DFT results

According to r2SCAN+rVV10, Sc-substituted wurtzite GaN (16.7% cation-site substitution) ((0001) film at +3% biaxial strain, one quasi-random Ga40Sc8N48 cell) has a volume per cation of 24.41 Å^3, a c/a ratio of 1.524, a u_avg (wurtzite internal parameter) of 0.3909 and an average in-plane stress (positive = tensile, negative = compressive) of 10.0 GPa.
At the r2SCAN+rVV10 level, indium-doped wurtzite AlN (16.7% of cation sites) with dopants only in alternate basal planes (stress-free, Al40In8N48 cell) shows a volume per cation of 22.26 Å^3, a c/a ratio of 1.612 and a u_avg (wurtzite internal parameter) of 0.3794.
According to r2SCAN+rVV10, B-substituted wurtzite AlN (4.17% cation-site substitution) ((0001) film at +3% biaxial strain, one quasi-random Al46B2N48 cell, lowest unconstrained path found for polarization reversal in 48 formula units) has a V/N_cation at the transition state of 21.36 Å^3, a c/a ratio at the saddle point of 1.541 and a calculated bandgap (at the transition state) of 4.04 eV.
According to r2SCAN+rVV10, tetragonal P42/nmc HfO₂ (clamped to the polar phase's (001) plane at -3% biaxial strain, in its own lowest orientation) has a volume per cation of 32.26 Å^3 and an average in-plane stress (positive = tensile, negative = compressive) of -9.7 GPa.
According to r2SCAN+rVV10, the polar Pca2₁ phase of ZrO₂ with 6.25 cat.% Ba and compensating vacancies on 3.12% of O sites ((111) film at 0% biaxial strain, one quasi-random Zr30Ba2O62 cell) has a volume per cation of 34.53 Å^3, an avg. polar displacement of anions vs. ideal fluorite lattice sites of 0.297 Å and an average in-plane stress (positive = tensile, negative = compressive) of -0.2 GPa.
At the r2SCAN+rVV10 level, polar orthorhombic (Pca21) Hf0.5Zr0.5O2 with Gd on 12.5% of the cation sites and Nb on 12.5% of the cation sites (stress-free, one quasi-random Hf12Zr12Gd4Nb4O64 cell, uniform polarization reversal through the tetragonal structure) (remark: 4f levels left out) shows a V/N_cation at the transition state of 34.26 Å^3 and a calculated bandgap (at the transition state) of 3.58 eV.
According to r2SCAN+rVV10, polar orthorhombic (Pca21) HfO2 with uncompensated vacancies on 1.56% of the O sites ((111) film at -2% biaxial strain, Hf32O63 cell) has a volume per cation of 32.23 Å^3, an avg. polar displacement of anions vs. ideal fluorite lattice sites of 0.307 Å and an average in-plane stress (positive = tensile, negative = compressive) of -9.1 GPa.
According to r2SCAN+rVV10, Cd-substituted wurtzite ZnO (4.17% cation-site substitution) (stress-free, one quasi-random Zn46Cd2O48 cell, lowest unconstrained path found for polarization reversal in 48 formula units) has a V/N_cation at the transition state of 24.25 Å^3, a c/a ratio at the saddle point of 1.612 and a calculated bandgap (at the transition state) of 1.12 eV.
At the r2SCAN+rVV10 level, wurtzite AlN with substitutional Zn on 12.5% of cations, charge-compensated by N vacancies on 4.17% of the N sublattice (stress-free, one quasi-random Al42Zn6N46 cell, uniform polarization reversal through the layered hexagonal structure) shows a V/N_cation at the transition state of 20.08 Å^3, a c/a ratio at the saddle point of 1.304 and a calculated bandgap (at the transition state) of 0.54 eV.
According to r2SCAN+rVV10, Ge-alloyed polar Pca2₁ Hf₀.₂₅Zr₀.₇₅O₂ with Ge on 6.25% of cation sites (stress-free, one quasi-random Zr23Hf7Ge2O64 cell) has a volume per cation of 33.65 Å^3 and an avg. polar displacement of anions vs. ideal fluorite lattice sites of 0.237 Å.
At the r2SCAN+rVV10 level, P42/nmc-phase ZrO₂ with 6.25% La cation substitution, charge-compensated by vacancies on 1.56% of O sites, plus uncompensated vacancies on another 3.12% of O sites (stress-free, one quasi-random Zr30La2O61 cell) shows a volume per cation of 34.10 Å^3.
According to r2SCAN+rVV10, polar o-HfO₂ co-doped with cation-site Gd (3.12%) and anion-site F (1.56%) (stress-free, one quasi-random Hf31GdO63F cell, lowest unconstrained path found for polarization reversal in 32 formula units) (remark: 4f levels left out) has a V/N_cation at the transition state of 33.12 Å^3 and a calculated bandgap (at the transition state) of 5.00 eV.